First-principles data

CaMn(PO4)2 (P-3)
functional: r²SCAN+U
mean Bader basin volume (Ca): 12.7 Å³
mean Bader basin volume (Mn): 6.5 Å³
mean Bader basin volume (P): 2.8 Å³
mean Bader basin volume (O): 13.6 Å³

Mo4GaGeC2 (P-6m2)
functional: r²SCAN
nearest neighbours (Mo–C): 2.11 Å
nearest neighbours (Mo–Ge): 2.68 Å
nearest neighbours (Mo–Ga): 2.77 Å